ScBN2 [No. 12]; SevenNet-0 (machine-learned potential) (remark: doubtful: it includes the strain energy of another functional's geometry); formation energy from the elements -1.18 eV per atom
Hf3Ni3Ge2Si [No. 189]; PET-OMat-S (machine-learned potential); Hill shear modulus 66.50 GPa; aggregate Young's modulus Y (VRH) 174.7 GPa; C11 216.9 GPa; C12 115.8 GPa; C13 130.5 GPa; C33 222.2 GPa
wolframite-type NiMoO4, -3% biaxial strain parallel to (001); HSE06 hybrid DFT; unit-cell edge length a 4.468 Å; cell parameter along the b axis 5.516 Å; lattice parameter c 4.971 Å; volumetric mass density 5.927 g/cm³; mean nearest-neighbor separation 1.844 Å; minimum first-shell distance around Mo 1.765 Å
La4SnAsTe2 [P2/m]; r²SCAN+rVV10; D(E) averaged from about 0.2 eV below to about 0.2 eV above E_F 0.328 states/eV per atom
TaPt4Al5 [No. 123]; PET-OMat-S (machine-learned potential); Hill shear modulus 36.00 GPa; aggregate Young's modulus Y (VRH) 101.0 GPa; C11 189.6 GPa; C12 166.1 GPa; C13 166.2 GPa; C33 189.2 GPa
Fe2Pt3Co2 [No. 12]; optPBE-vdW; total magnetic moment per atom 1.43 μB/atom
SrNiO3 [P63mc], -0.75% biaxial strain in the (11-20) plane; r2SCAN meta-GGA; elastic strain energy 1.046 meV/atom; average in-plane normal stress (+ tensile, − compressive) -1.553 GPa
tetragonal Pb3O4; HSE06 hybrid DFT; calculated electronic band gap 2.08 eV [expt.: band gap = 2.25 eV (red lead)]
In8Ge3 [C2/m], +1.2% biaxial strain in the (001) plane; DFT (PBEsol); longest In–neighbour distance in the first coordination sphere 3.425 Å; ε_zz (z normal to the (001) plane) -1.053 %
Mg2Cd8S6TeSe3 [Pm], at 4 GPa; GW (G0W0@r²SCAN); calculated electronic band gap 2.17 eV
Al2Se3S2 [Cm]; mTASK; average electron effective mass 0.80 m₀
C20H14N2 [No. 2]; r²SCAN+D3(BJ) (remark: doubtful: the cell isn't fully relaxed); average electron effective mass 2.84 m₀